First-principles data

InGaZnO₄ [P2/m, No. 10], Zn–Li complex (ZnGa–LiZn), ordered cation sublattice, most stable configuration taken separately for each charge state | DD-r²SCAN (remark: the supercell may bias an open shell's anisotropy; not checked against measurements) | linear strain dependence of the formation energy under in-plane biaxial tension on (001), defect charge +1, Fermi level pinned at the valence band edge 30 meV/% | formation energy strain slope, uniaxial tension ∥ [100], q = +1, E_F − E_VBM = 0 9 meV/%
amorphous Si₃N₄ with surface densities of 4.3 NH₂ and 4.3 NH per nm², reaction Mo(PhEt)2 → Mo(PhEt)* + PhEt (Mo(PhEt)2 = bis(ethylbenzene)molybdenum), 1.16 nm² supercell, gas pressure 10 Pa | transition-state theory on HSE06-D3(BJ)//r²SCAN+rVV10 (remark: r2SCAN+rVV10 missed its lab check on sticking probabilities; a lower path may exist; a structure isn't fully relaxed; an upper limit; from a constrained structure, not a true saddle; its edge-sharing tetrahedra may be unusually reactive; one patch of a glass that a learned potential made; the slab has a lower form; with estimated vibrations) | log10 of the reactive sticking probability at 250 °C -15.1